Sc7Cl10 in C2/m by r2SCAN+rVV10//rev-vdW-DF2 (remark: not checked against measurements; has imaginary modes; open d shells are described poorly without a U; counts from a magnetic state of an element, which rev-vdW-DF2 finds nonmagnetic) → harmonic-phonon reaction free energy for formation from solid Sc and Cl2 gas (200 °C, 1 bar) -1.800 eV per atom, harmonic-phonon reaction free energy for formation from solid Sc and Cl2 gas (300 °C, 1 bar) -1.753 eV per atom, harmonic-phonon reaction free energy for formation from solid Sc and Cl2 gas (400 °C, 1 bar) -1.707 eV per atom
Mn5Si3-type pentatitanium trisilicide by RPBE//rev-vdW-DF2 (remark: not checked against measurements) → ΔfG at T = 200 °C within the harmonic approximation -0.735 eV per atom, ΔfG at T = 300 °C within the harmonic approximation -0.731 eV per atom, ΔfG at T = 400 °C within the harmonic approximation -0.727 eV per atom